Formula, Space group, Case, Functional, Remark, Calculated E_gap [eV], experiment
V₅Mo₂ intermetallic, -, "(100)-oriented slab, about 9 Å thick ({332} on the underlying cubic axes), with Cr for the outermost V", HISS, -, 0.00, -
tetragonal Ti₃MoGa₂ intermetallic, "P4/mmm, #123", "(110) slab, 11.3 Å film", HSE06, -, 0.00, -
tetragonal palladium phosphide Pd₄P(001) surface, "I4₁/a, #88", 8.3 Å film, HSE06, -, 0.00, -
Sc4SnGeN, Cmcm, -, r2SCAN, -, 0.00, -
tetragonal niobium chromium silicide Nb₄CrSi₃(101) surface, "I4/mcm, #140", 4.4 Å film, HSE06, -, 0.00, -
BaPdSb2, Cmcm, -, HISS, -, 0.00, -
double perovskite calcium magnesium tungstate(010) surface, -, 5.6 Å film, HSE06, -, 4.42, -
rhombohedral potassium praseodymium oxide KPrO₂(112̄0) surface, "R3̄m, #166", 3.6 Å film, HSE06, doubtful, 1.64, -
Sc2AsSb, R-3m, -, HSE06, -, 0.00, -
Pb3CdSeTe3, Amm2, "(010) surface, 22.0 Å film", HISS, doubtful: the cell's symmetry or starting geometry may have kept it from a lower structure, 0.80, -
monoclinic Ag₄ZnCdAl₂Te₈, "C2, #5", -, rMS-RPBEl, -, 0.00, -
magnesium zinc telluride MgZn₃Te₄, -, "(112̄0)-oriented slab, about 11 Å thick", HISS, -, 3.23, -
trigonal strontium calcium niobium oxide SrCa₂Nb₃O₉, "P3̄m1, #164", -, optPBE-vdW, -, 0.00, -
Hf2Mo2C3, C2/m, "(110) surface, 9.0 Å film", HSE06, -, 0.00, -
Ca₆PdBi₂ intermetallic, -, "(101̄0)-oriented slab, about 7 Å thick (on the ordered crystal's own axes), with Sr for the outermost Ca", HSE06, -, 0.00, -
SrAuCuSi2, I-4m2, "(100) surface, 6.4 Å film", r2SCAN, -, 0.00, -
monoclinic NiCu intermetallic, "C2/m, #12", -, WC, -, 0.00, -
monoclinic beryllium zinc mercury telluride Be₂Zn₅Hg₃Te₁₀, "Pm, #6", -, HSE06, -, 1.51, -
rhombohedral tungsten(VI) oxide (WO₃), "R3̄c, #167", -, HSE06, -, 2.12, WO3 (phase not stated): band gap = 2.6 eV (direct)
Co₃Pt₂Ni₄ intermetallic, -, "(100)-oriented slab, about 11 Å thick (on the ordered crystal's own axes)", HSE06, -, 0.00, -
Li2BrI, Cm, "(010) surface, 6.5 Å film", PBEsol, -, 4.52, -
Pd5Sn, R32, "(10-10) surface, 4.2 Å film", HSE06, -, 0.00, -
orthorhombic Hf₃CP, "Cmcm, #63", -, HSE06, -, 0.00, -
monoclinic platinum palladium telluride PtPdTe₄(110) surface, "C2/m, #12", 7.9 Å film, PBEsol, -, 0.00, -
Sc2TiZn6, P6/mmm, "(10-10) surface, 12.8 Å film", HSE06, -, 0.00, -
trigonal Hf₂PdNi₃Al₂ intermetallic, "P3m1, #156", "(112̄0) slab, 6.1 Å film", PBEsol, -, 0.00, -
tetragonal calcium aluminum selenide CaAl₂Se₄(100) surface, "I422, #97", 3.7 Å film, HISS, -, 4.13, -
tetragonal RhCu₅ intermetallic, "P4/mmm, #123", "(110) slab, 11.0 Å film", HISS, -, 0.00, -
monoclinic AsSeCl, "C2/m, #12", "two-dimensional (2D) nanosheet, 2 layers", EV93, -, 1.32, -
orthorhombic lanthanum copper arsenide LaCuAs, "Cmcm, #63", -, PBEsol, -, 0.00, -
orthorhombic NbRu₆Al₅ intermetallic, "Immm, #71", "(001) slab, 19.1 Å film", HSE06, -, 0.00, -
monoclinic Mg₃ScAlSiO₈, "Cm, #8", -, RS-DDH, -, 6.21, -